Relaxed structures from a DFT study of cyclo[C(CH3)CH2CH2CHCH] adsorbed on Hf/N-terminated HfN(100)

They can include metastable forms and reference structures, such as a clean host or a free molecule. Learned potentials proposed many of the starting structures, and made any amorphous part.

A slab (C6H9Hf40N40), relaxed in rev-vdW-DF2 with the first 40 atoms held:
95
Lattice="10.1277 0 0 0 10.1277 0 0 0 25" pbc="T T F"
N 0.01 0 6
Hf 5.074 0 6
N 3.048 1.013 6
Hf 8.112 1.013 6
Hf 1.023 2.026 6
N 6.087 2.026 6
Hf 4.061 3.038 6
N 9.125 3.038 6
N 2.035 4.051 6
Hf 7.099 4.051 6
Hf 0.01 5.064 6
N 5.074 5.064 6
Hf 3.048 6.077 6
N 8.112 6.077 6
N 1.023 7.089 6
Hf 6.087 7.089 6
N 4.061 8.102 6
Hf 9.125 8.102 6
Hf 2.035 9.115 6
N 7.099 9.115 6
Hf 0.01 0 8.265
N 5.074 0 8.265
Hf 3.048 1.013 8.265
N 8.112 1.013 8.265
N 1.023 2.026 8.265
Hf 6.087 2.026 8.265
N 4.061 3.038 8.265
Hf 9.125 3.038 8.265
Hf 2.035 4.051 8.265
N 7.099 4.051 8.265
N 0.01 5.064 8.265
Hf 5.074 5.064 8.265
N 3.048 6.077 8.265
Hf 8.112 6.077 8.265
Hf 1.023 7.089 8.265
N 6.087 7.089 8.265
Hf 4.061 8.102 8.265
N 9.125 8.102 8.265
N 2.035 9.115 8.265
Hf 7.099 9.115 8.265
Hf 5.086 0.017 10.535
Hf 8.096 1.022 10.534
Hf 1.025 2.021 10.53
Hf 4.086 3.035 10.517
Hf 7.079 4.038 10.532
Hf 0.01 5.065 10.526
Hf 3.061 6.068 10.537
Hf 6.08 7.081 10.537
Hf 9.124 8.107 10.528
Hf 2.037 9.112 10.531
N 0.006 0.003 10.557
N 3.054 1.015 10.552
N 6.086 2.026 10.57
N 9.121 3.041 10.559
N 2.044 4.045 10.553
N 5.073 5.061 10.564
N 8.108 6.07 10.559
N 1.027 7.087 10.553
N 4.064 8.107 10.559
N 7.097 9.113 10.562
Hf 3.041 1.008 12.708
N 4.047 3.035 12.747
Hf 9.139 3.037 12.71
Hf 2.034 4.053 12.707
Hf 8.121 6.082 12.707
Hf 1.023 7.088 12.711
Hf 4.061 8.095 12.712
Hf 7.103 9.112 12.717
Hf 0.014 10.125 12.712
N 7.128 4.053 12.785
Hf 5.072 5.051 12.793
N 3.044 6.075 12.841
N 5.073 10.126 12.845
N 8.113 1.014 12.853
N 1.028 2.023 12.854
Hf 6.083 2.033 12.895
N 0.01 5.064 12.851
N 6.09 7.085 12.86
N 9.127 8.105 12.852
N 2.039 9.11 12.855
H 3.657 1.527 15.074
H 2.666 3.688 15.095
C 5.679 2.501 15.225
C 5.81 3.951 15.365
H 6.786 4.448 15.367
C 4.63 4.635 15.54
H 3.623 6.563 15.49
C 4.234 2.231 15.719
H 6.451 1.948 15.786
C 3.53 3.618 15.799
H 5.384 6.653 15.781
C 4.477 6.063 15.983
H 4.236 1.745 16.709
H 3.074 3.8 16.791
H 4.278 6.108 17.07

A slab (C6H9Hf40N40), relaxed in rev-vdW-DF2 with the first 40 atoms held:
95
Lattice="10.1277 0 0 0 10.1277 0 0 0 25" pbc="T T F"
N 0.01 0 6
Hf 5.074 0 6
N 3.048 1.013 6
Hf 8.112 1.013 6
Hf 1.023 2.026 6
N 6.087 2.026 6
Hf 4.061 3.038 6
N 9.125 3.038 6
N 2.035 4.051 6
Hf 7.099 4.051 6
Hf 0.01 5.064 6
N 5.074 5.064 6
Hf 3.048 6.077 6
N 8.112 6.077 6
N 1.023 7.089 6
Hf 6.087 7.089 6
N 4.061 8.102 6
Hf 9.125 8.102 6
Hf 2.035 9.115 6
N 7.099 9.115 6
Hf 0.01 0 8.265
N 5.074 0 8.265
Hf 3.048 1.013 8.265
N 8.112 1.013 8.265
N 1.023 2.026 8.265
Hf 6.087 2.026 8.265
N 4.061 3.038 8.265
Hf 9.125 3.038 8.265
Hf 2.035 4.051 8.265
N 7.099 4.051 8.265
N 0.01 5.064 8.265
Hf 5.074 5.064 8.265
N 3.048 6.077 8.265
Hf 8.112 6.077 8.265
Hf 1.023 7.089 8.265
N 6.087 7.089 8.265
Hf 4.061 8.102 8.265
N 9.125 8.102 8.265
N 2.035 9.115 8.265
Hf 7.099 9.115 8.265
Hf 5.087 0.019 10.535
Hf 8.092 1.024 10.522
Hf 1.018 2.027 10.535
Hf 4.08 3.027 10.533
Hf 7.089 4.029 10.531
Hf 0.006 5.062 10.534
Hf 3.047 6.075 10.529
Hf 6.088 7.092 10.53
Hf 9.127 8.108 10.533
Hf 2.039 9.115 10.532
N 0.003 0.004 10.55
N 3.05 1.014 10.56
N 6.086 2.026 10.563
N 9.122 3.036 10.562
N 2.039 4.047 10.562
N 5.075 5.063 10.559
N 8.108 6.071 10.562
N 1.022 7.089 10.553
N 4.066 8.109 10.559
N 7.101 9.117 10.555
Hf 3.045 1.011 12.714
Hf 9.121 3.028 12.733
Hf 2.03 4.054 12.714
Hf 5.07 5.071 12.711
Hf 8.114 6.08 12.71
Hf 1.023 7.09 12.713
Hf 4.06 8.1 12.711
Hf 7.104 9.118 12.725
Hf 0.017 10.126 12.711
N 8.118 0.996 12.759
N 1.021 2.026 12.85
N 4.058 3.043 12.841
N 7.099 4.066 12.814
N 6.085 7.089 12.85
N 9.129 8.104 12.849
N 5.071 10.126 12.833
Hf 6.091 2.034 12.909
N 0.005 5.066 12.859
N 3.046 6.075 12.853
N 2.042 9.114 12.855
H 7.474 9.537 15.063
H 0.126 0.094 15.276
C 6.389 2.128 15.269
H 8.363 3.252 15.375
C 7.836 2.29 15.501
H 5.782 2.989 15.603
H 5.24 0.241 15.662
C 8.453 1.143 15.901
H 0.401 1.754 15.875
C 7.418 0.058 15.998
C 6.087 0.828 16.05
C 9.908 0.859 16.022
H 7.569 9.468 16.82
H 0.04 0.402 16.993
H 5.875 1.064 17.11

A slab (C6H9Hf40N40), relaxed in rev-vdW-DF2 with the first 40 atoms held:
95
Lattice="10.1277 0 0 0 10.1277 0 0 0 25" pbc="T T F"
N 0.01 0 6
Hf 5.074 0 6
N 3.048 1.013 6
Hf 8.112 1.013 6
Hf 1.023 2.026 6
N 6.087 2.026 6
Hf 4.061 3.038 6
N 9.125 3.038 6
N 2.035 4.051 6
Hf 7.099 4.051 6
Hf 0.01 5.064 6
N 5.074 5.064 6
Hf 3.048 6.077 6
N 8.112 6.077 6
N 1.023 7.089 6
Hf 6.087 7.089 6
N 4.061 8.102 6
Hf 9.125 8.102 6
Hf 2.035 9.115 6
N 7.099 9.115 6
Hf 0.01 0 8.265
N 5.074 0 8.265
Hf 3.048 1.013 8.265
N 8.112 1.013 8.265
N 1.023 2.026 8.265
Hf 6.087 2.026 8.265
N 4.061 3.038 8.265
Hf 9.125 3.038 8.265
Hf 2.035 4.051 8.265
N 7.099 4.051 8.265
N 0.01 5.064 8.265
Hf 5.074 5.064 8.265
N 3.048 6.077 8.265
Hf 8.112 6.077 8.265
Hf 1.023 7.089 8.265
N 6.087 7.089 8.265
Hf 4.061 8.102 8.265
N 9.125 8.102 8.265
N 2.035 9.115 8.265
Hf 7.099 9.115 8.265
Hf 5.074 0.001 10.526
Hf 8.124 1.004 10.537
Hf 1.016 2.017 10.537
Hf 4.06 3.043 10.528
Hf 7.101 4.048 10.531
Hf 0.023 5.081 10.535
Hf 3.032 6.085 10.534
Hf 6.089 7.085 10.53
Hf 9.149 8.099 10.517
Hf 2.015 9.102 10.532
N 3.044 1.006 10.559
N 6.09 2.023 10.553
N 9.128 3.043 10.559
N 2.033 4.05 10.562
N 5.07 5.067 10.557
N 8.117 6.079 10.552
N 1.022 7.09 10.57
N 4.058 8.105 10.559
N 7.108 9.109 10.553
N 0.009 10.125 10.564
Hf 3.057 1.018 12.707
Hf 6.087 2.025 12.711
Hf 9.124 3.032 12.711
Hf 2.038 4.049 12.717
Hf 5.078 5.061 12.712
Hf 8.105 6.072 12.708
Hf 4.075 8.102 12.711
N 9.111 8.099 12.746
Hf 7.099 9.118 12.707
N 8.108 1.011 12.84
N 0.009 5.062 12.846
N 2.064 9.117 12.785
Hf 0.007 10.116 12.794
N 5.074 0.001 12.851
N 1.026 2.022 12.86
N 4.063 3.041 12.852
N 7.103 4.047 12.855
N 3.049 6.078 12.853
Hf 1.02 7.098 12.894
N 6.092 7.088 12.854
H 8.727 6.586 15.076
H 7.725 8.743 15.092
C 0.616 7.571 15.224
C 0.741 9.021 15.361
H 1.714 9.523 15.364
H 8.672 1.498 15.489
C 9.686 9.701 15.534
C 9.301 7.295 15.718
H 0.306 1.593 15.774
H 1.392 7.024 15.785
C 8.59 8.679 15.795
C 9.529 1 15.978
H 9.305 6.811 16.71
H 8.133 8.86 16.787
H 9.333 1.045 17.067

A slab (C6H9Hf40N40), relaxed in rev-vdW-DF2 with the first 40 atoms held:
95
Lattice="10.1277 0 0 0 10.1277 0 0 0 25" pbc="T T F"
N 0.01 0 6
Hf 5.074 0 6
N 3.048 1.013 6
Hf 8.112 1.013 6
Hf 1.023 2.026 6
N 6.087 2.026 6
Hf 4.061 3.038 6
N 9.125 3.038 6
N 2.035 4.051 6
Hf 7.099 4.051 6
Hf 0.01 5.064 6
N 5.074 5.064 6
Hf 3.048 6.077 6
N 8.112 6.077 6
N 1.023 7.089 6
Hf 6.087 7.089 6
N 4.061 8.102 6
Hf 9.125 8.102 6
Hf 2.035 9.115 6
N 7.099 9.115 6
Hf 0.01 0 8.265
N 5.074 0 8.265
Hf 3.048 1.013 8.265
N 8.112 1.013 8.265
N 1.023 2.026 8.265
Hf 6.087 2.026 8.265
N 4.061 3.038 8.265
Hf 9.125 3.038 8.265
Hf 2.035 4.051 8.265
N 7.099 4.051 8.265
N 0.01 5.064 8.265
Hf 5.074 5.064 8.265
N 3.048 6.077 8.265
Hf 8.112 6.077 8.265
Hf 1.023 7.089 8.265
N 6.087 7.089 8.265
Hf 4.061 8.102 8.265
N 9.125 8.102 8.265
N 2.035 9.115 8.265
Hf 7.099 9.115 8.265
Hf 5.081 0.009 10.537
Hf 8.1 1.021 10.537
Hf 1.023 2.025 10.526
Hf 4.082 3.051 10.532
Hf 7.075 4.054 10.517
Hf 0.008 5.068 10.53
Hf 3.065 6.068 10.534
Hf 6.074 7.073 10.535
Hf 9.124 8.105 10.531
Hf 2.037 9.111 10.528
N 0.006 0.003 10.553
N 3.053 1.019 10.559
N 6.087 2.029 10.565
N 9.116 3.044 10.553
N 2.039 4.049 10.559
N 5.075 5.063 10.57
N 8.107 6.074 10.552
N 1.027 7.087 10.557
N 4.064 8.104 10.562
N 7.097 9.11 10.559
Hf 0.01 0.001 12.711
Hf 3.04 1.008 12.707
Hf 9.127 3.036 12.707
Hf 2.022 4.052 12.711
N 7.114 4.055 12.746
Hf 8.12 6.082 12.708
Hf 1.019 7.093 12.712
Hf 4.059 8.105 12.718
Hf 7.1 9.122 12.712
N 8.117 1.015 12.841
Hf 6.09 2.038 12.793
N 4.033 3.036 12.786
N 6.088 7.092 12.845
N 5.071 0.004 12.861
N 1.024 2.025 12.851
N 0.005 5.066 12.854
Hf 5.077 5.056 12.895
N 3.048 6.076 12.853
N 9.122 8.107 12.855
N 2.034 9.113 12.852
H 8.506 3.421 15.091
H 7.501 5.578 15.072
C 5.485 4.589 15.223
H 4.391 2.634 15.367
C 5.363 3.138 15.364
H 7.568 0.541 15.491
C 6.547 2.462 15.539
C 6.928 4.868 15.716
H 5.807 0.439 15.784
C 7.641 3.486 15.796
H 4.71 5.136 15.786
C 6.71 1.036 15.983
H 6.922 5.355 16.706
H 8.1 3.309 16.787
H 6.911 0.994 17.071
